Simulation summary

We ran ωB97M-V//ωB97X-D3(BJ) on the gas-phase protolysis Ir(C2H4)2Cp + N2H4 → Ir(NH2NH)(C2H4)2 + CpH (remark: this method missed its lab check on transition metals' reaction enthalpies) and found that its heat of reaction ΔH at 298 K is 138.4 kJ mol⁻¹, its reaction Gibbs energy ΔrG at 100 °C and 1 bar is 135.1 kJ mol⁻¹, its reaction Gibbs energy ΔrG at 200 °C and 1 bar is 133.7 kJ mol⁻¹, its reaction Gibbs energy ΔrG at 300 °C and 1 bar is 132.3 kJ mol⁻¹ and its reaction Gibbs energy ΔrG at 400 °C and 1 bar is 130.8 kJ mol⁻¹. We ran ωB97M-V//ωB97X-D3(BJ) on the gas-phase silylation Rh(hfac)(CO)2 + SiH4 → Rh(SiH3)(CO)2 + Hhfac (Hhfac: hexafluoroacetylacetone (enol), hfac: hexafluoroacetylacetonate) (remark: not checked against measurements) and found that its heat of reaction ΔH at 298 K is 112.8 kJ mol⁻¹, its reaction Gibbs energy ΔrG at 100 °C and 1 bar is 88.6 kJ mol⁻¹, its reaction Gibbs energy ΔrG at 200 °C and 1 bar is 81.9 kJ mol⁻¹, its reaction Gibbs energy ΔrG at 300 °C and 1 bar is 75.1 kJ mol⁻¹ and its reaction Gibbs energy ΔrG at 400 °C and 1 bar is 68.4 kJ mol⁻¹. When the gas-phase ligand exchange TaCl5 + SiH2Cl2 → TaHCl4 + SiHCl3 is calculated with ωB97M-V//ωB97X-D3(BJ) (remark: not checked against measurements), the heat of reaction ΔH at 298 K is 21.5 kJ mol⁻¹, the reaction Gibbs energy ΔrG at 100 °C and 1 bar is 17.7 kJ mol⁻¹, the reaction Gibbs energy ΔrG at 200 °C and 1 bar is 16.4 kJ mol⁻¹, the reaction Gibbs energy ΔrG at 300 °C and 1 bar is 15.1 kJ mol⁻¹ and the reaction Gibbs energy ΔrG at 400 °C and 1 bar is 13.8 kJ mol⁻¹. When the vapor-phase oxidative addition (OA) step CoCl2 + NH3 → CoH(NH2)Cl2 is calculated with r2SCAN-D4//ωB97X-D3(BJ) (remark: the same calculation in ωB97M-V missed its lab check on transition metals' reaction enthalpies; a species has a lower, rearranged form; a species is a high-lying doublet, not what would really form), the heat of reaction ΔH at 298 K is 131.7 kJ mol⁻¹. We ran PBE0-D3(BJ)//ωB97X-D3(BJ) on the bimolecular gas-phase insertion step SiCl2 + GeH4 → GeH3SiHCl2 and found that its heat of reaction ΔH at 298 K is -162.7 kJ mol⁻¹. We ran r2SCAN-D4//PBE0-D3(BJ) on the gas-phase reaction Pt(acac)2 + H2 → PtH(acac) + Hacac (acac: acetylacetonato) (remark: not checked against measurements) and found that its heat of reaction at 298 K (ΔH, negative if exothermic) is 176.4 kJ mol⁻¹. We ran PBE0-D3(BJ) on the gas-phase reaction V(iPr)4 → VH(iPr)3 + propene (remark: not checked against measurements) and found that its heat of reaction at 298 K (ΔH, negative if exothermic) is 124.8 kJ mol⁻¹ and its ΔS of reaction at T = 298 K and p = 1 bar is 169 J/(mol K). We ran ωB97M(2)//PBE0-D3(BJ) on the gas-phase reaction Ir(EtCp)(cod) → Ir(EtCp) + cod (cod: 1,5-cyclooctadiene) (remark: not checked against measurements) and found that its ΔH_rxn at 298 K is 534.0 kJ mol⁻¹. When the gas-phase reaction ZnCl(NHEt) → ZnHCl + HN=CHMe is calculated with PBE0-D3(BJ) (remark: not checked against measurements), the heat of reaction at 298 K (ΔH, negative if exothermic) is 98.1 kJ mol⁻¹ and the ΔS of reaction at T = 298 K and p = 1 bar is 140 J/(mol K). When the gas-phase oxidative addition Ir(CH2CHCH2)(CO)2 + H2 → IrH2(CH2CHCH2)(CO)2 is calculated with PBE0-D3(BJ)//ωB97X-D3(BJ) (remark: the same calculation in ωB97M-V missed its lab check on transition metals' reaction enthalpies), the heat of reaction ΔH at 298 K is -35.5 kJ mol⁻¹. When the gas-phase reaction Al(iPr-amd)(CH3)2 → Al(CH3)2 + iPr-amd (iPr-amd: N,N'-diisopropylacetamidinate) is calculated with PBE0-D3(BJ) (remark: not checked against measurements), the ΔH_rxn at 298 K is 491.5 kJ mol⁻¹ and the molar reaction entropy at 298 K, 1 bar is 199 J/(mol K). We ran PBE0-D3(BJ) on the gas-phase reaction GaMe2(OiPr) + NH3 → GaMe(NH2)(OiPr) + CH4 (remark: not checked against measurements) and found that its heat of reaction at 298 K (ΔH, negative if exothermic) is -47.4 kJ mol⁻¹ and its ΔS of reaction at T = 298 K and p = 1 bar is -5 J/(mol K). We ran r2SCAN-D4//ωB97X-D3(BJ) on the metathesis reaction SiHCl3 + AlH3 → SiH2Cl2 + AlH2Cl in the gas phase (remark: not checked against measurements) and found that its heat of reaction ΔH at 298 K is -70.8 kJ mol⁻¹. We ran r2SCAN-D4//PBE0-D3(BJ) on the gas-phase reaction PH2(tBu) + HF → PH(tBu)F + H2 and found that its heat of reaction at 298 K (ΔH, negative if exothermic) is -17.3 kJ mol⁻¹. We ran PBE0-D3(BJ) on the gas-phase reaction Al(N(CH3)2)2(MeCp) → Al(MeCp) + CH3N(CH3)N(CH3)CH3 (remark: not checked against measurements) and found that its ΔH_rxn at 298 K is 259.4 kJ mol⁻¹ and its molar reaction entropy at 298 K, 1 bar is 157 J/(mol K). When the gas-phase reaction WO2Cl2 + SiH4 → WO2HCl + SiH3Cl is calculated with ωB97M(2)//PBE0-D3(BJ) (remark: not checked against measurements), the heat of reaction at 298 K (ΔH, negative if exothermic) is 44.4 kJ mol⁻¹. When the homogeneous gas-phase silylation step CuCl + SiHCl3 → Cu(SiCl3) + HCl is calculated with PBE0-D3(BJ)//ωB97X-D3(BJ) (remark: not checked against measurements), the heat of reaction ΔH at 298 K is 41.9 kJ mol⁻¹. We ran PBE0-D3(BJ)//ωB97X-D3(BJ) on the gas-phase reaction MoO2Br2 + Si(OH)(NH2)3 → MoO(OSi(NH2)3)(OH)Br2 (second reactant: a molecular model of a silanol on nitride; surface modeled: silicon nitride) (remark: not checked against measurements; the new group bends back onto the metal, which a surface may not allow) and found that its heat of reaction ΔH at 298 K is -53.1 kJ mol⁻¹. We ran PBE0-D3(BJ)//ωB97X-D3(BJ) on the gas-phase abstraction CuI + CH3 → Cu + CH3I (remark: the same calculation in ωB97M-V missed its lab check on transition metals' reaction enthalpies) and found that its heat of reaction ΔH at 298 K is 30.4 kJ mol⁻¹. When the gas-phase reaction BiH2(NMe2) → BiH3 + MeN=CH2 is calculated with ωB97M(2)//PBE0-D3(BJ) (remark: not checked against measurements), the heat of reaction at 298 K (ΔH, negative if exothermic) is 68.1 kJ mol⁻¹. When the gas-phase reaction SiF3(NHMe) → SiHF3 + HN=CH2 is calculated with PBE0-D3(BJ) (remark: not checked against measurements), the heat of reaction at 298 K (ΔH, negative if exothermic) is 194.7 kJ mol⁻¹ and the ΔS of reaction at T = 298 K and p = 1 bar is 144 J/(mol K). We ran ωB97M(2)//PBE0-D3(BJ) on the gas-phase reaction Ir(iPr-amd)(CO)2 + H2 → IrH(CO)2 + HiPr-amd (iPr-amd: N,N'-diisopropylacetamidinato) (remark: not checked against measurements) and found that its heat of reaction at 298 K (ΔH, negative if exothermic) is 204.5 kJ mol⁻¹. We ran CCSD(T)//ωB97X-D3(BJ) on the gas-phase reaction between NbBr5 and SiH3 yielding NbBr4 and SiH3Br by abstraction (remark: the same calculation in ωB97M-V missed its lab check on transition metals' reaction enthalpies) and found that its heat of reaction ΔH at 298 K is -176.8 kJ mol⁻¹. We ran optB88-vdW//PBE0-D3(BJ) on the gas-phase reaction SiH2(CH3)2 → SiH(CH3)2 + H (remark: not checked against measurements) and found that its ΔH_rxn at 298 K is 381.5 kJ mol⁻¹. When the gas-phase reaction Hf(CH3)2Cp2 + Si(OH)(CH3)(OSiH3)2 → Hf(OSi(CH3)(OSiH3)2)(CH3)2Cp + CpH (second reactant: a molecular model of a silanol beside a methyl; surface modeled: a low-k organosilicate) is calculated with ωB97M-V//ωB97X-D3(BJ) (remark: not checked against measurements), the heat of reaction ΔH at 298 K is -16.2 kJ mol⁻¹, the reaction Gibbs energy ΔrG at 100 °C and 1 bar is -15.1 kJ mol⁻¹, the reaction Gibbs energy ΔrG at 200 °C and 1 bar is -13.8 kJ mol⁻¹, the reaction Gibbs energy ΔrG at 300 °C and 1 bar is -12.3 kJ mol⁻¹ and the reaction Gibbs energy ΔrG at 400 °C and 1 bar is -10.6 kJ mol⁻¹. When the gas-phase reaction GeH3(NHtBu) → GeH2 + tBuNH2 is calculated with PBE0-D3(BJ) (remark: not checked against measurements), the heat of reaction at 298 K (ΔH, negative if exothermic) is 150.5 kJ mol⁻¹ and the ΔS of reaction at T = 298 K and p = 1 bar is 156 J/(mol K). We ran r2SCAN-D4//ωB97X-D3(BJ) on the gas-phase reaction Hf(CH3O)(MeCp)2(CH3) + HOSiH2OSiH2OH → Hf(OSiH2OSiH2OH)(CH3O)(MeCp)2 + CH4 (second reactant: a molecular model of a pair of neighbouring silanols; surface modeled: silica) (remark: not checked against measurements) and found that its heat of reaction ΔH at 298 K is -218.6 kJ mol⁻¹. We ran r2SCAN-D4//PBE0-D3(BJ) on the gas-phase reaction CH3N(CH3)CH2CHCH2 → CH3N(CH3)CHCHCH2 + H (remark: not checked against measurements) and found that its ΔH_rxn at 298 K is 294.1 kJ mol⁻¹. We ran PW6B95-D3(BJ)//ωB97X-D3(BJ) on the addition reaction VOCl3 + H2 → VH(OH)Cl3 in the gas phase (remark: not checked against measurements) and found that its heat of reaction ΔH at 298 K is 103.4 kJ mol⁻¹. When the gas-phase ligand exchange Ir(MeCp)(cod) + AlH3 → IrH(cod) + AlH2(MeCp) (cod: 1,5-cyclooctadiene) is calculated with PBE0-D3(BJ)//ωB97X-D3(BJ) (remark: not checked against measurements), the heat of reaction ΔH at 298 K is 139.0 kJ mol⁻¹. When the gas-phase reaction ZrF4 + H2O → ZrF3(OH) + HF is calculated with ωB97M(2)//PBE0-D3(BJ) (remark: not checked against measurements), the heat of reaction at 298 K (ΔH, negative if exothermic) is 42.4 kJ mol⁻¹. We ran r2SCAN-D4//ωB97X-D3(BJ) on the metathesis reaction AlCl3 + Si2H6 → AlHCl2 + SiH3SiH2Cl in the gas phase (remark: not checked against measurements) and found that its heat of reaction ΔH at 298 K is 63.6 kJ mol⁻¹.